HSE12s predicts that a neutral Au interstitial in Au12AgZn3 (space group P4/mmm) (32-atom cell) (remark: doubtful) has a D(E) averaged from about 0.4 eV below to about 0.4 eV above E_F of 0.213 states/eV per atom.

HSE06 gives a substitutional Sn impurity at the P site (Sn(P)) (site 1 of 3) in Al6Ga2N5P3 (space group No. 8) (1 of 9 replaced) a D(E) averaged from about 0.4 eV below to about 0.4 eV above E_F of 0.084 states/eV per atom.

SOGGA gives a neutral Si vacancy (6-fold site) in Pt2PdSi4 (space group R-3m) (28-atom cell) a D(E) averaged from about 0.4 eV below to about 0.4 eV above E_F of 0.318 states/eV per atom.

revTPSS predicts that a neutral Al-on-Ta antisite in Mg2TaAlB8 (space group P6/mmm) (48-atom cell) has a D(E) averaged from about 0.4 eV below to about 0.4 eV above E_F of 0.130 states/eV per atom.

GGA-PBEsol gives BaRh2Sb (space group No. 166) a D(E) averaged from about 0.4 eV below to about 0.4 eV above E_F of 0.511 states/eV per atom.

BLYP predicts that a substitutional Bi impurity at the Co site (Bi(Co)) in CoO2Pd delafossite (25% Bi-doped) has a D(E) averaged from about 0.4 eV below to about 0.4 eV above E_F of 0.598 states/eV per atom.

r²SCAN gives Pd2As (space group Cc) a D(E) averaged from about 0.4 eV below to about 0.4 eV above E_F of 0.356 states/eV per atom.

MS-B86bl gives a substitutional Bi impurity at the Nb site (Bi(Nb)) (site 2 of 2) in Nb2S5Te3W2 (space group No. 156) (1 of 6 replaced) a D(E) averaged from about 0.4 eV below to about 0.4 eV above E_F of 0.464 states/eV per atom.

r²SCAN gives a substitutional Nb impurity at the Ti site (Nb(Ti)) in FeK2O6Ti (space group No. 99) (1 of 4 replaced) (remark: doubtful) a D(E) averaged from about 0.4 eV below to about 0.4 eV above E_F of 0.140 states/eV per atom, a spin polarisation in the vicinity of the Fermi level of 24.60 % and a total spin magnetic moment of the cell of 10.1 Bohr magnetons.

HSE12s gives a substitutional N impurity at the O site (N(O)) in Li8NbO6 (space group No. 148) (8.33% N-doped) (remark: doubtful: the cells may differ in a second way, such as a distortion that only some of them made, so their differences needn't come from the stated change) a D(E) averaged from about 0.4 eV below to about 0.4 eV above E_F of 0.090 states/eV per atom.

r2SCAN+SOC gives ScHf3Zn8 (space group P3m1) a D(E) averaged from about 0.4 eV below to about 0.4 eV above E_F of 0.800 states/eV per atom.

r2SCAN+SOC gives a neutral Hf vacancy defect (Vac(Hf)) (next to 2 C and 1 N) in C3Hf8N2 (space group No. 12) (calculated in a cell of 26 atoms) a D(E) averaged from about 0.4 eV below to about 0.4 eV above E_F of 0.359 states/eV per atom.

BEEF-vdW predicts that Y2AgGa9 (space group P4/mmm) has a D(E) averaged from about 0.4 eV below to about 0.4 eV above E_F of 0.310 states/eV per atom.

BEEF-vdW gives Si substituting for As in Sb4AsTe7 (space group P-3m1) (1 in 4) a D(E) averaged from about 0.4 eV below to about 0.4 eV above E_F of 0.334 states/eV per atom.

HSE06+D3(BJ) gives a substitutional Sb impurity at the Se site (Sb(Se)) (next to 1 Hf and 2 Ta) in Hf2Se8TaTi (space group No. 12) (1 of 24 replaced) a D(E) averaged from about 0.4 eV below to about 0.4 eV above E_F of 0.254 states/eV per atom.

rMS-RPBEl predicts that a neutral S vacancy defect (Vac(S)) (site 1 of 3) in MoS3SeTa (space group No. 164) (calculated in a cell of 36 atoms) has a D(E) averaged from about 0.4 eV below to about 0.4 eV above E_F of 0.410 states/eV per atom.

mBEEF gives Al2Ti (space group No. 141) a D(E) averaged from about 0.4 eV below to about 0.4 eV above E_F of 0.423 states/eV per atom.

optB86b-vdW predicts that a neutral In-on-Au antisite in Au2Cu3InSn6 (space group R-3) (24-atom cell) has a D(E) averaged from about 0.4 eV below to about 0.4 eV above E_F of 0.396 states/eV per atom.

LDA predicts that a substitutional Ag impurity at the Al site (Ag(Al)) in Heusler AlNbRu2 (1 of 8 replaced) has a D(E) averaged from about 0.4 eV below to about 0.4 eV above E_F of 0.370 states/eV per atom.

GGA-PBEsol predicts that a neutral La vacancy defect (Vac(La)) in La3MgO (space group No. 221) (calculated in a cell of 40 atoms) has a D(E) averaged from about 0.4 eV below to about 0.4 eV above E_F of 0.895 states/eV per atom.

r2SCAN+D3(BJ) predicts that a substitutional Se impurity at the Te site (Se(Te)) (site 8 of 8) in Hf2NbTe8Ti (space group No. 1) (1 of 16 replaced) has a D(E) averaged from about 0.4 eV below to about 0.4 eV above E_F of 0.437 states/eV per atom.

r2SCAN+rVV10 predicts that a substitutional Ag impurity at the In site (Ag(In)) in AlInZnZr (space group No. 47) (1 of 8 replaced) has a D(E) averaged from about 0.4 eV below to about 0.4 eV above E_F of 0.265 states/eV per atom.

rMS-RPBEl predicts that a substitutional Hf impurity at the Zr site (Hf(Zr)) in C3Nb3Zr (space group No. 160) (1 of 4 replaced) has a D(E) averaged from about 0.4 eV below to about 0.4 eV above E_F of 0.541 states/eV per atom.

HSE06 gives a substitutional N impurity at the B site (N(B)) in BLaMn2Si2 (space group No. 123) (1 of 4 replaced) a D(E) averaged from about 0.4 eV below to about 0.4 eV above E_F of 0.235 states/eV per atom.